Computed values

boundary joining hcp Ti and hcp Ru along their (0001) planes, stacking from bottom to top, 13:16 coincidence cell, strain ≤ 1.1%, close-packed rows rotated by 14° from one crystal to the next / RPBE (remark: the same calculation in r2SCAN missed its lab check; an idealized interface) / work of adhesion (between the lower Ti and the upper Ru) 4.35 J/m²
clean TiN(100) surface, reaction [C4H7O]* + Ru(PhEt)(Et-chd) → [C4H7O]Ru(PhEt)* + Et-chd (Ru(PhEt)(Et-chd) = (1-ethyl-1,4-cyclohexadiene)(ethylbenzene)ruthenium) at a full inhibitor layer of butanal (bound by butanal → C4H7O* + ½ H2; 5.6 per nm²), less one molecule per cell,, 1.78 nm² surface unit cell, gas-phase pressure of 10 Pa / transition-state theory on r2SCAN+rVV10 (remark: not checked against measurements; from a constrained structure, not a true saddle; the separated products may be too high; the true top may be higher; with estimated vibrations) / log10 of the net rate per site in s⁻¹, ignoring competing reactions (150 °C) -26.8 / log10 of the net rate per site in s⁻¹, ignoring competing reactions (250 °C) -22.0 / log10 of the net rate per site in s⁻¹, ignoring competing reactions (350 °C) -18.6
amorphous InGaZnO₄ with a low mass density of 4.75 g cm⁻³, In atom (with a share of the trapped electrons; neighbours O at 2.13, 2.15, 2.19, 2.22 and 2.46 Å; nearest metal Ga at 2.62 Å; 3.14 Å from the defect) at interstitial H (charge -1; as a hydroxyl; nearest metals Ga at 2.4 Å, Zn at 2.5 Å, In at 2.5 Å, Zn at 3.0 Å and In at 3.0 Å) / HSE06 ΔSCF on r2SCAN geometries (remark: not checked against measurements; a learned potential made the glass; it may ionize in a larger cell; metals trap two of the electrons, and in HSE06 such forms are almost never as stable as charge +1; without the cell's charged background, about 0.2 eV higher per unit of positive charge) / core-level In 3d binding-energy shift (relative to its element's mean in the defect-free film) -0.88 eV
m-HfO₂, complex of N at an interstitial site and H at an interstitial site, charge -1, spin 1/2, about C1 symmetry, nucleus: Hf with 7 O at 2.12 to 2.30 Å, 1 N at 2.21 Å and 1 H at 2.45 Å, 2.21 Å from the atom with the most spin / DD-PBE0 on HSE06 geometries (remark: this charge is never the stable one) / net spin on the atom (in its Voronoi cell) -0.010 electrons
gaseous CuCp(CO), name: carbonyl(cyclopentadienyl)copper / binary-encounter-Bethe (BEB) theory on Hartree-Fock orbitals with an ωB97M-V threshold (remark: not checked against measurements; Hartree-Fock's electronic state may differ from DFT's) / peak total electron-impact ionization cross section 15.4 Å² / electron energy at the peak of the ionization cross section 88 eV
(101) surface of α-cristobalite SiO₂ with a single-silanol density of 4.9 nm⁻², Cl atom (in AlCl3HHfO2; bonded to Hf; accepting 2 H bonds from O) of the adsorbed product of the step Al-O-H* + HfCl4 → Al-O-HfCl3* + HCl (earlier: AlMe3 monomer binds at O-H and loses Me as CH4, then H2O replaces the grafted group's Me with OH, releasing CH4 (twice)), surface concentration Γ = 0.61 nm⁻² / r2SCAN+rVV10 (remark: the product may have lower forms) / bond length Cl-Hf 2.52 Å / shortest hydrogen-bond length from H to its acceptor (accepted from O) 2.05 Å / height above the adsorbate-free surface's top heavy atom 1.7 Å
Zn and Ti co-doped wurtzite AlN (8.33% and 8.33% of cation sites, respectively), (0001) film, equibiaxial strain +3%, one SQS realization (Al₄₀Zn₄Ti₄N₄₈), single polarization domain / GGA-PBEsol (remark: not checked against measurements) / elastic constant C11 306 GPa / elastic constant C12 106 GPa / elastic constant C13 112 GPa / elastic constant C33 215 GPa / elastic constant C44 111 GPa
bare NiAl(110), reaction Mo(CO)6 → Mo(CO)5* + CO*, 0.92 nm² cell, gas at 10 Pa / transition-state theory on rev-vdW-DF2//r2SCAN+rVV10 (remark: this method missed its lab check on sticking probabilities) / Arrhenius activation energy of the reaction from the adsorbed state (250 °C) 0.02 eV / log10 of the rate constant of the reaction from the adsorbed state in s⁻¹ (250 °C) 12.6 / log10 of the reverse rate constant in s⁻¹ (250 °C) 1.7 / log10 of the forward rate per site in s⁻¹, ignoring the reverse reaction (250 °C) 1.8
bare Cu(111) vs. the (0001) face of β-Si₃N₄ with 6.0 OH and 6.0 NH per nm², initial uptake of tetraisopropoxohafnium with no inhibitor, precursor partial pressure 10 Pa / transition-state theory on rev-vdW-DF2//r2SCAN+rVV10 (no better than guessing on published processes) (remark: this method missed its lab check on sticking probabilities; first steps on ideal surfaces, not a film's selectivity; the limits are for a further step that takes 1 s or no time; the slab has a lower form; this approach missed its lab check on selectivity; uptake on Cu(111) may be too high) / lower limit of log10 of the uptake rate on Cu(111) over that on hydroxylated Si3N4 (150 °C) -2.8 / lower limit of log10 of the uptake rate on Cu(111) over that on hydroxylated Si3N4 (250 °C) -3.8 / lower limit of log10 of the uptake rate on Cu(111) over that on hydroxylated Si3N4 (350 °C) -3.7 / upper limit of log10 of the uptake rate on Cu(111) over that on hydroxylated Si3N4 (150 °C) 0.0 / upper limit of log10 of the uptake rate on Cu(111) over that on hydroxylated Si3N4 (250 °C) -0.6 / upper limit of log10 of the uptake rate on Cu(111) over that on hydroxylated Si3N4 (350 °C) -1.0
reaction CH₂FO(g) → CH₂F(g) + O(g), parent molecule: fluoromethoxy radical / CCSD(T)//ωB97X-D3(BJ) (remark: not checked against measurements) / bond dissociation energy at 0 K 4.28 eV
B20 CoSi, Ag-for-Co substitution / r²SCAN (remark: not checked against measurements) / lowest principal value of the elastic dipole (positive if it expands the crystal) 12.3 eV / middle principal value of the elastic dipole (positive if it expands the crystal) 12.3 eV / highest principal value of the elastic dipole (positive if it expands the crystal) 16.5 eV
uncovered (111) face of rhodium, surface Rh atom (bonded to 9 Rh, and to W of the adsorbate; level with the adsorbate-free surface's top heavy atom) beside reacted W(CO)6 (split into C4O4W (on Rh) and 2 × CO (on Rh)), surface concentration Γ = 1.01 nm⁻² / PBEsol ΔSCF on r2SCAN+rVV10 geometries (remark: its lab check passed, but had no case like this; other products may be lower) / core-level Rh 3d5/2 binding energy (from the Fermi level, calibrated to one measured line) 307.09 eV / core-level Rh 3d5/2 binding-energy shift (relative to the substrate's own line) -0.12 eV
HexSH adsorbed on amorphous Al2O3 with 7.2 OH per nm², undissociated, 0.45 molecules/nm² / rev-vdW-DF2//r2SCAN+rVV10 (remark: not checked against measurements; one small patch, and a learned potential made the glass; the surface is metastable, as it has a lower form) / adsorption energy (negative if bound) -0.97 eV
SF6 adsorbed on bare rutile TiO2(110), coverage 0.87 per nm², intact / HSE06-D3//r2SCAN+rVV10 (remark: not checked against measurements; depends on the slab's thickness) / adsorption energy (negative if bound) -0.44 eV
the reaction TiCpCl3* + AlH3* → TiCpCl2* + AlH3Cl* on Al-terminated Al3Ti(110) / r2SCAN+rVV10//rev-vdW-DF2 (remark: the same calculation in rev-vdW-DF2 missed its lab check; may include the slab's own magnetism; only an estimate, as no saddle converged) / activation barrier from the separately adsorbed reactants 0.58 eV
polar orthorhombic (Pca21) HfO2 with In on 6.25% of the cation sites and Nb on 6.25% of the cation sites, stress-free, one quasi-random Hf28In2Nb2O64 cell / r2SCAN+rVV10 / density 10.093 g/cm³ / effective polar phonon frequency 307 cm-1
TiSi₂ (Fddd, orthorhombic), randomly placed Ti atoms on Si sites, defect-to-lattice-site ratio 11.9:100, corresponding to 18% of the silicon positions / GGA-PBEsol (remark: a cell changed shape, which a film might not allow) / density of states at the Fermi level 0.64 states/(eV atom)
gas-phase reaction BH2(OiPr) → BH2(OH) + propene / transition-state theory on CCSD(T)//PBE0-D3(BJ) (remark: not checked against measurements) / log10 of the high-pressure rate constant in s⁻¹ (200 °C) -14.8 / log10 of the high-pressure rate constant in s⁻¹ (300 °C) -9.7 / log10 of the high-pressure rate constant in s⁻¹ (400 °C) -6.1
isolated neutral Ne–Cs atom pair, ΔE = E_pair − ΣE_atom, lowest electronic state identified / scalar-relativistic MP2 (remark: not checked against measurements) / interaction energy (3.25 Å apart) 0.066 eV
an isolated pair of neutral V and Kr atoms, lowest electronic state found, classical scattering by the repulsive part of the potential, by centre-of-mass energy / scalar-relativistic LDA (remark: not checked against measurements) / momentum-transfer cross section (at 100 eV) 4.05 Å² / momentum-transfer cross section (at 300 eV) 2.45 Å² / momentum-transfer cross section (at 1000 eV) 1.25 Å² / momentum-transfer cross section (at 3000 eV) 0.613 Å²
an antiparallel bilayer of MoSi2N4 sliding from AbBcBbA BaAcAaB to AbBcBbA CbBaBbC stacking, sites lettered from the bottom, anions in capitals / r2SCAN+rVV10 (remark: not checked against measurements) / interlayer binding energy (in AbBcBbA BaAcAaB stacking) 29.12 meV/Å² / sliding barrier (out of AbBcBbA BaAcAaB stacking) 40.17 meV per unit cell / sliding barrier per area (out of AbBcBbA BaAcAaB stacking) 5.551 meV/Å² / sliding barrier (out of AbBcBbA CbBaBbC stacking) 0.75 meV per unit cell / peak interlayer shear stress (out of AbBcBbA BaAcAaB stacking) 1166 MPa
electron-attachment-induced cleavage of vapor-phase TiCl₂(OH)₂ into neutral TiCl(OH)₂ and the atomic chlorine anion / ωB97M-V//ωB97X-D3(BJ) (remark: not checked against measurements) / thermochemical threshold energy at 0 K 0.28 eV
β-Ga2O3 (C2/m) with Ge on 4.17% of the Ga sites (1.6×10²¹ cm⁻³), periodic array of neutral dopants, site beside 4 O, at the undoped r2SCAN lattice, site symmetry m, no spin-orbit coupling / HSE06 on r2SCAN geometries (remark: this method missed its lab check; another form is close in energy, and other methods may prefer it) / rise of the absorption edge (undoped host with as many electrons in rigid bands) 1.395 eV / optical effective mass (undoped host with as many electrons in rigid bands) 0.466 m_e / unscreened plasma energy (undoped host with as many electrons in rigid bands) 2.17 eV
bixbyite In₂O₃ (Ia-3, cubic), complex of an O interstitial and a Ti-for-In substitution, charge 0, spin 1/2, on the In site with 6 O at a mean 2.19 Å, about C1 symmetry, nucleus: In with 6 O at 2.13 to 2.25 Å, 3.03 Å from the atom with the most spin / DD-PBE0 on HSE06 geometries (remark: this charge is never the stable one; the isotropic part lacks core polarization) / isotropic ¹¹⁵In hyperfine coupling a -44.6 MHz / axial ¹¹⁵In hyperfine coupling b (A∥ = a + 2b) -1.40 MHz